{"compound": "NbW4Si10", "space_group": "No. 139", "method": "GGA-PBEsol", "ΔHf [eV/atom]": -0.47}
{"compound": "ordered Cs0.2Rb0.8Br", "space_group": "No. 139", "system": "(110) facet, film thickness 3.5 Å", "method": "vdW-DF-C09", "electron affinity [eV]": 0.65}
{"compound": "Ti6N", "space_group": "No. 162", "system": "neutral Ti self-interstitial (Ti_i), N-rich limit, 28-atom supercell", "method": "HSE", "remark": "doubtful: it includes the strain energy of another functional's geometry", "formation energy E_f [eV]": 3.92}
{"compound": "Sc3IrO", "space_group": "No. 167", "system": "(10-10) facet, film thickness 3.5 Å", "method": "GGA-PBEsol", "surface energy γ [J m-2]": 1.36}
{"compound": "CaMgAu2", "space_group": "No. 166", "system": "(11-20) facet, film thickness 11.6 Å", "method": "HSE", "electronic density of states near the Fermi level (within about 0.2 eV) [states/eV per atom]": 0.324}
{"compound": "Rh4CuNiAl6", "space_group": "No. 12", "method": "GGA-PBEsol", "remark": "doubtful: the cells may differ in a second way, such as a distortion that only some of them made, so their differences needn't come from the stated change", "electronic density of states near the Fermi level (within about 0.4 eV) [states/eV per atom]": 0.389}
{"compound": "ordered ZrS0.5Se1.5", "system": "two-dimensional (2D) nanosheet", "method": "r²SCAN", "electron affinity [eV]": 5.16}
{"compound": "MoBiF6", "space_group": "R-3", "system": "Sb substituting for Bi, 1 in 4", "method": "r2SCAN+rVV10", "total spin magnetic moment of the cell [μB]": 12, "largest local spin magnetic moment μ_spin [μB]": 1.981}